Si3CGe2 (No. 156) by DFT (PBEsol) → atomic volume 17.5 Å³ per atom
Zr2PtGe2 (No. 127), neutral platinum vacancy (V_Pt), 30 atoms per supercell by hybrid DFT (HSE06) (remark: doubtful: the average over energy may be far from the value at the Fermi level itself, and can even change the other way) → electronic density of states near the Fermi level (within about 0.4 eV) 0.378 states/eV per atom
PdPt3Ge2 (No. 26) by SOGGA → calculated band-gap energy 0.00 eV
InAlGaP2As (No. 5) by DFT (PBEsol) → K_0 74 GPa
LaNi2Zn5 (No. 71) by PET-OMat-S (machine-learned potential) → enthalpy of formation -0.30 eV/atom
Sc6RuGe2 (P-62m), (10-10) surface, 6.2 Å film by N12 → electronic density of states near the Fermi level (within about 0.2 eV) 0.967 states/eV per atom
CaMg5Se6 (C2/m), (010) surface, 11.7 Å film by N12 → ionization potential 4.83 eV
Ta3Ti2C5 (No. 166) by DFT (r2SCAN) → enthalpy of formation -0.89 eV/atom
Ba2CuO2F2 (No. 139), neutral oxygen self-interstitial (O_i), 35 atoms per supercell by DFT (PBEsol) → electronic density of states near the Fermi level (within about 0.4 eV) 0.206 states/eV per atom
Sr4Se3Te (I4/mmm) by DFT (LDA) (remark: doubtful: it includes the strain energy of another functional's geometry) → enthalpy of formation -1.99 eV/atom
Zr5C2N3(110) surface (No. 139), thickness t = 4.6 Å by DFT (PBEsol) → work function Φ 2.53 eV
Na2CoF2Cl2 (No. 12) by PBEsol+U (remark: doubtful) → calculated largest spacing between adjacent energy levels near the Fermi level 2.157 eV
MoRu2 (No. 194) by WC → electronic density of states near the Fermi level (within about 0.2 eV) 0.942 states/eV per atom
Y8CGe3Te4 (No. 166), neutral tellurium vacancy (V_Te) (site 1 of 2), 32-atom supercell, referenced to the pure elements by SOGGA (remark: doubtful: it includes the strain energy of another functional's geometry) → energy of formation 2.49 eV
Ba3CaSr2Fe2O12 (No. 81) by MS-PBEl (remark: doubtful) → electronic density of states near the Fermi level (within about 0.4 eV) 0.382 states/eV per atom, spin polarization around the Fermi energy -90.16 %
Y4FeGe8 (No. 25), germanium-site gallium (Ga_Ge) (site 1 of 8), 1 out of 16 by DFT (r2SCAN) → energy of substitution 0.11 eV